InGaZnO4 quenched into the amorphous state at 3 K ps⁻¹, O atom (bonded to 2 In and 1 Zn; 3.58 Å from the defect) at an O vacancy holding two H (charge 0; as two H on metals; the missing O was bonded to 2 In and 1 Zn; nearest metals In at 2.0 Å, In at 2.1 Å, Zn at 2.2 Å, Ga at 2.9 Å and Zn at 3.3 Å) | r2SCAN (remark: not checked against measurements; a learned potential made the glass; with the core hole its sign may differ) | initial-state O 1s binding energy relative to the average for oxygen in the defect-free film -0.12 eV | initial-state ΔBE(O 1s) vs. the same atom without the defect 0.03 eV